Task: estimate the r²SCAN result for MnCrV4 [P4/mmm, tetragonal].
Answer: length of lattice vector a 2.890 Å, lattice constant c 8.865 Å, density 6.967 g/cc, average nearest-neighbor distance ⟨dNN⟩ 2.485 Å and mean bond length at the V site for 14-fold coordination 2.696 Å

Task: estimate the r²SCAN result for N substituting for O (site 2 of 8) in SnGeSi2O8 [Pm] (12.5% N).
Answer: M_tot per cell 1 Bohr magnetons

Q: What does MVS give for a GaInZn(001) slab [C2/m, monoclinic] (11.9 Å film) (remark: doubtful: the run may have ended in a false, metastable or unconverged electronic or spin state)?
A: The electron work function is 4.19 eV.

Task: estimate the r²SCAN+rVV10 result for P substituting for C (site 3 of 7) in Hf2Ta3V2C7 [R3m] (14.3% P).
Answer: average DOS within approximately ±0.4 eV of the Fermi level 0.432 states/eV per atom

Q: What does GGA-PBEsol give for a FeCr2(010) slab [Fmmm, orthorhombic] (9.7 Å film)?
A: The average DOS within approximately ±0.2 eV of the Fermi level is 1.006 states/eV per atom, the degree of spin polarisation around EF is 0.74 % and the maximum spin magnetic moment on a single atom is 2.170 Bohr magnetons.

Q: What does PET-MAD-S 1.6 (machine-learned potential) give for Sn3Ge3Si [Cm, monoclinic]?
A: The polycrystalline shear modulus in the Voigt-Reuss-Hill approximation is 29.15 GPa, the Young's modulus E in the Hill approximation is 73.83 GPa, the Voigt-Reuss-Hill Poisson ratio ν_VRH is 0.267 and the empirically predicted hardness HV is 4.401 GPa.

Q: What does r²SCAN+D3(BJ) give for Hf2ZrSe5S [Cm, monoclinic]?
A: The density is 6.506 g/cc, the average nearest-neighbor distance ⟨dNN⟩ is 2.607 Å, the length of lattice vector a is 6.474 Å, the b is 11.21 Å, the lattice constant c is 6.157 Å and the lattice parameter β (conventional cell) is 90.11 °.

Q: What does rMGGAC give for Al2GaCa2 [C2/m, monoclinic]?
A: The average DOS within approximately ±0.4 eV of the Fermi level is 0.382 states/eV per atom.

Q: What does PBEsol+SOC give for neutral v_Mo in MnMoWV [F-43m, cubic] (32-atom cell) (remark: doubtful)?
A: The M_tot per cell is 0.188 Bohr magnetons, the maximum spin magnetic moment on a single atom is 0.112 Bohr magnetons and the maximum on-site orbital magnetic moment (absolute value) is 0.002 Bohr magnetons.

Task: estimate the HSE result for a RhFeS4(010) slab [P21/c, monoclinic] (11.0 Å film) (remark: doubtful).
Answer: electron affinity 4.70 eV

Task: estimate the r²SCAN+SOC result for the (010) surface of TaSn2 [Fddd] (4.9 Å film).
Answer: electron work function 4.21 eV

Task: estimate the GGA-PBEsol result for lead borophosphate [P3221, trigonal].
Answer: calculated band-gap energy 4.41 eV